First-principles data

r2SCAN meta-GGA predicts that La₄Co₃Cu (space group Pmm2) has a plasma frequency of 2.27 eV, a rms Fermi velocity of 2.23 ×10⁵ m/s, a resistivity times mean free path of 23.9 ×10⁻¹⁶ Ω m², a lowest plasma frequency of 1.55 eV, a highest plasma frequency of 3.25 eV and a resistivity times mean free path along best axis of 12.7 ×10⁻¹⁶ Ω m².
r2SCAN meta-GGA predicts that Zr2Ru5ZnB2 (space group P4/mbm) has a plasma frequency of 3.47 eV, a rms Fermi velocity of 2.90 ×10⁵ m/s, a resistivity times mean free path of 13.1 ×10⁻¹⁶ Ω m², a lowest plasma frequency of 2.89 eV, a highest plasma frequency of 4.40 eV and a resistivity times mean free path along best axis of 8.90 ×10⁻¹⁶ Ω m².
r2SCAN+rVV10 gives SrPtBi₂ (space group Cmcm) a plasma frequency of 3.95 eV, a rms Fermi velocity of 7.43 ×10⁵ m/s, a resistivity times mean free path of 24.2 ×10⁻¹⁶ Ω m², a lowest plasma frequency of 2.61 eV, a highest plasma frequency of 4.88 eV and a resistivity times mean free path along best axis of 16.5 ×10⁻¹⁶ Ω m².
r2SCAN meta-GGA gives Sc₂Mg₃Cu₄ (space group P-3m1) a plasma frequency of 4.72 eV, a rms Fermi velocity of 5.01 ×10⁵ m/s, a resistivity times mean free path of 12.0 ×10⁻¹⁶ Ω m², a lowest plasma frequency of 4.66 eV, a highest plasma frequency of 4.74 eV and a resistivity times mean free path along best axis of 11.9 ×10⁻¹⁶ Ω m².